Computed values

crystal; space group; case; method; mean κ_lat at T = 300 K obtained by solving the phonon Boltzmann equation with r2SCAN force constants [W m⁻¹ K⁻¹]; lattice thermal conductivity along the least conductive direction at 300 K (BTE, r2SCAN) [W m⁻¹ K⁻¹]; max-to-min anisotropy ratio of the phonon thermal conductivity at 300 K from r²SCAN BTE calculations; mean phonon Γ/ω at 300 K (r2SCAN BTE) [%]; relative coherence contribution to the lattice thermal conductivity at 300 K (BTE, r2SCAN) [%]
cesium magnesium antimonide CsMgSb; P4/nmm, #129; temperature: 300; Boltzmann equation in r2SCAN; 2.15; 0.80; 3.54; 1.60; 2.00
Al3RuO6; C2; temperature: 300; Boltzmann equation in r2SCAN; 18.36; 16.31; 1.24; 0.80; 3.00
zinc tantalum oxide ZnTa2O6; R3, #146; temperature: 300; Boltzmann equation in r2SCAN; 2.89; 2.65; 1.27; 4.04; 18.12